Simulation summary

At the r2SCAN+rVV10 level, the reaction Si-Si + H2O → Si-OH + H-Si of one molecule with one Si-Si bond in amorphous Si40O70 cell representing SiOₓ at x = 1.75 (at one 2.29 Å bond picked for a low transition state and as typical, with the attacked Si bonded to 3 O and 1 Si, and the leaving Si to 3 O and 1 Si at angles of 100°, 109° and 120° to the bond) (remark: this method missed its lab check on reaction energies; the glass is a bond-switching model) shows a free energy change of the reaction at 25 °C with every gaseous species at 1 bar of 0.67 eV, a free energy change of the reaction at 400 °C with every gaseous species at 1 bar of 1.33 eV and a free energy change of the reaction at 900 °C with every gaseous species at 1 bar of 2.16 eV.
According to scalar-relativistic r2SCAN, a free pair of neutral titanium and bismuth atoms (lowest electronic state found, interaction energy divided by the bare nuclear Coulomb repulsion) (remark: not checked against measurements) has a screening function of the repulsive pair potential at 0.3 Å of 0.117, a screening function of the repulsive pair potential at 0.35 Å of 0.0911, a screening function of the repulsive pair potential at 0.4 Å of 0.0714, a screening function of the repulsive pair potential at 0.45 Å of 0.0569, a screening function of the repulsive pair potential at 0.5 Å of 0.0462 and a screening function of the repulsive pair potential at 0.6 Å of 0.0310.
At the binary-encounter-Bethe (BEB) theory on Hartree-Fock orbitals with an ωB97M-V threshold level, gaseous Zn(OMe)2 (name: dimethoxozinc) (remark: not checked against measurements) shows a Maxwell-averaged electron ionisation rate coefficient ⟨σv⟩ at Te = 2 eV of 2.4e-16 m³/s, a Maxwell-averaged electron ionisation rate coefficient ⟨σv⟩ at Te = 3 eV of 1.9e-15 m³/s, a Maxwell-averaged electron ionisation rate coefficient ⟨σv⟩ at Te = 5 eV of 1.3e-14 m³/s and a Maxwell-averaged electron ionisation rate coefficient ⟨σv⟩ at Te = 10 eV of 7e-14 m³/s.
At the ωB97X-D3(BJ) level, gaseous BaI2⁻ (doublet, anion of: barium diiodide) shows a stockholder (Hirshfeld) charge on Ba of 0.02 e, a partial charge per I atom (Hirshfeld) of -0.51 e, a Hirshfeld ρs(Ba) of 0.96 and a Hirshfeld spin population per I atom of 0.02.